DFT results

Within hybrid DFT (HSE06), Ca₂AgAu₃Ge₂S₄Se₄ in P2, No. 3 (remark: doubtful: the cell and its end members may not have kept one structure) is found to have a ΔE_mix vs. C2 CaAu₂GeS₂Se₂ and C2 CaAg₂GeS₂Se₂ of 3.861 meV per atom. An atomically thin sheet of Ni₂Se₃S was studied in DFT-PBEsol, where its computed occupied-unoccupied gap equals 0.061 eV. CoNi₂Sb in P4/mmm, No. 123 was studied in r2SCAN+SOC, where its average DOS within approximately ±0.4 eV of the Fermi level equals 0.837 states/eV per atom. the MnPt₃Cu(001) surface in Cmcm, No. 63 (t_film = 3.9 Å) was studied in hybrid DFT (HSE06) (remark: not the ground state), where its work function Φ equals 4.99 eV. Within hybrid DFT (HSE06), the CeCoC₂(010) surface in Cc, No. 9 (t_film = 7.8 Å) (remark: doubtful: it includes the strain energy of another functional's geometry) is found to have an E_surf of 1.50 J m⁻². Within r2SCAN-L, SrZn in Pnma, No. 62 is found to have an average DOS within approximately ±0.2 eV of the Fermi level of 0.860 states/eV per atom. MgTi in P4/nmm, No. 129 was studied in HSE12s, where its average DOS within approximately ±0.4 eV of the Fermi level equals 0.484 states/eV per atom. An In substitutional on Zn (In_Zn) (site 2 of 2) in BeZn₄S₅ in I4̄m2, No. 119 (1 of 20 replaced) was studied in DFT-PBEsol (remark: doubtful: the moment doesn't fit the electron count, so bands are partly filled on this k-mesh), where its total spin magnetic moment of the cell equals 0.829 Bohr magnetons and its largest atomic spin magnetic moment equals 0.188 Bohr magnetons. Ag substituting for Si in β-Y2Si2O7 in C2/m (1 in 6) was studied in r2SCAN0, where its computed occupied-unoccupied gap equals 3.545 eV, its total spin magnetic moment of the cell equals 1 Bohr magnetons and its largest atomic spin magnetic moment equals 0.887 Bohr magnetons. Co2Ni5Pt3Cu6 in P1 was studied in DFT-PBEsol, where its average DOS within approximately ±0.4 eV of the Fermi level equals 1.062 states/eV per atom, its spin polarisation in the vicinity of the Fermi level equals -44.96 %, its largest atomic spin magnetic moment equals 1.704 Bohr magnetons and its ΔE_mix vs. Cm CoNi₄Cu₃ and Cm CoPt₄Cu₃ equals -17.30 meV per atom. A (101̄0) surface slab of HfNbCSn (thickness ~8 Å, Al replacing the outermost Sn atoms) was studied in DFT (LDA), where its average DOS within approximately ±0.2 eV of the Fermi level equals 0.788 states/eV per atom. Within mTASK, a sheet of ZrCl in P-3m1 (2 layers) is found to have a work function Φ of 4.04 eV.